Computed values

[r2SCAN+rVV10] InNaRbCl3 [P2_1/m, monoclinic]: Vzz at the Rb nucleus = 1.00 ×10²¹ V/m², asymmetry parameter η of the Rb EFG tensor = 0.22, Rb quadrupolar coupling constant CQ (absolute value) = 3.22 MHz, maximum rubidium nuclear quadrupole resonance (NQR) frequency = 1.62 MHz, Vzz at the Na nucleus = 0.76 ×10²¹ V/m², asymmetry parameter η of the Na EFG tensor = 0.64
[r2SCAN+rVV10] In2ZnF4 [P2_1/m, monoclinic]: Vzz at the Zn nucleus = 5.60 ×10²¹ V/m², asymmetry parameter η of the Zn EFG tensor = 0.86, Zn quadrupolar coupling constant CQ (absolute value) = 16.5 MHz, maximum zinc nuclear quadrupole resonance (NQR) frequency = 4.47 MHz
[r2SCAN+rVV10] La6GeSb2S3 [C2/m, monoclinic]: Vzz at the Ge nucleus = -1.25 ×10²¹ V/m², asymmetry parameter η of the Ge EFG tensor = 0.72, Ge quadrupolar coupling constant CQ (absolute value) = 5.93 MHz, maximum germanium nuclear quadrupole resonance (NQR) frequency = 0.946 MHz, Vzz at the Sb nucleus = 2.04 ×10²¹ V/m², asymmetry parameter η of the Sb EFG tensor = 0.67
[DFT-r2SCAN] L10 FePd [P4/mmm]: Vzz at the Fe nucleus = 3.53 ×10²¹ V/m², asymmetry parameter η of the Fe EFG tensor = 0.00
[DFT-r2SCAN] Zn2Pd8Co [C2/m, monoclinic]: Vzz at the Co nucleus = 3.79 ×10²¹ V/m², asymmetry parameter η of the Co EFG tensor = 0.05, Co quadrupolar coupling constant CQ (absolute value) = 38.5 MHz, maximum cobalt nuclear quadrupole resonance (NQR) frequency = 8.24 MHz, Vzz at the Zn nucleus = -1.72 ×10²¹ V/m², asymmetry parameter η of the Zn EFG tensor = 0.05
[DFT-r2SCAN] Fe3N [C222_1, orthorhombic]: Vzz at the N nucleus = -1.45 ×10²¹ V/m², asymmetry parameter η of the N EFG tensor = 0.25, N quadrupolar coupling constant CQ (absolute value) = 0.716 MHz, maximum nitrogen nuclear quadrupole resonance (NQR) frequency = 0.582 MHz
[r2SCAN+rVV10] Bi3InRb6 [P2_1/m, monoclinic]: Vzz at the In nucleus = 21.3 ×10²¹ V/m², asymmetry parameter η of the In EFG tensor = 0.20, In quadrupolar coupling constant CQ (absolute value) = 397 MHz, maximum indium nuclear quadrupole resonance (NQR) frequency = 65.9 MHz
[DFT-r2SCAN] NiFeScSi2 [I-4m2, tetragonal]: Vzz at the Ni nucleus = 1.04 ×10²¹ V/m², asymmetry parameter η of the Ni EFG tensor = 0.54, Ni quadrupolar coupling constant CQ (absolute value) = 4.05 MHz, maximum nickel nuclear quadrupole resonance (NQR) frequency = 2.12 MHz, Vzz at the Si nucleus = -1.61 ×10²¹ V/m², asymmetry parameter η of the Si EFG tensor = 0.63
[DFT-r2SCAN] TaBa3N3Cl2 [P6_3cm, hexagonal]: Vzz at the Ta nucleus = -14.5 ×10²¹ V/m², asymmetry parameter η of the Ta EFG tensor = 0.08, Ta quadrupolar coupling constant CQ (absolute value) = 1109 MHz, maximum tantalum nuclear quadrupole resonance (NQR) frequency = 238 MHz
[DFT-r2SCAN] La2CuTiS5 [Cmc21]: Vzz at the Cu nucleus = 4.84 ×10²¹ V/m², asymmetry parameter η of the Cu EFG tensor = 0.25, Cu quadrupolar coupling constant CQ (absolute value) = 25.8 MHz, maximum copper nuclear quadrupole resonance (NQR) frequency = 13.0 MHz, Vzz at the Ti nucleus = 1.70 ×10²¹ V/m², asymmetry parameter η of the Ti EFG tensor = 0.10
[DFT-r2SCAN] YMg2MnH8 [P-3m1]: Vzz at the Y nucleus = -16.9 ×10²¹ V/m², asymmetry parameter η of the Y EFG tensor = 0.00, Vzz at the Mg nucleus = 0.46 ×10²¹ V/m², asymmetry parameter η of the Mg EFG tensor = 0.00, Mg quadrupolar coupling constant CQ (absolute value) = 2.19 MHz, maximum magnesium nuclear quadrupole resonance (NQR) frequency = 0.658 MHz
[r2SCAN+rVV10] CdLaCsPo3 [Cmcm, orthorhombic]: Vzz at the Cs nucleus = 1.00 ×10²¹ V/m², asymmetry parameter η of the Cs EFG tensor = 0.77, Cs quadrupolar coupling constant CQ (absolute value) = 0.083 MHz, maximum cesium nuclear quadrupole resonance (NQR) frequency = 0.017 MHz, Vzz at the La nucleus = 3.89 ×10²¹ V/m², asymmetry parameter η of the La EFG tensor = 0.01